Formula; Case; Method; Remark; Result
the aqueous cleavage of the Si-Ge bond of SiH2(GeH3)-GeH3 (a cluster model of SiGe) by HF2⁻; 4 further explicit waters, etchant at 1 mol/L, associative path; ωB97M-V/SMD//B3LYP-D4; "this method missed its lab check; no saddle was found, so a constrained structure stands in for it"; TS2 electronic energy (Si-Ge bond breaks, vs. free reactants) 25.9 kJ mol⁻¹
the aqueous oxidation of the Ge-Ge bond of Ge(OH)F2-GeH3 (a cluster model of germanium) by HO2⁻; 3 further explicit waters, etchant at 1 mol/L, multistep oxidation; ωB97M-V/SMD//B3LYP-D4; "this method missed its lab check; probably too high, as this functional overestimates saddles with a long O-O bond"; electronic energy of the second transition state relative to the separated reactants (Ge-O forms and O-O breaks) -18.0 kJ/mol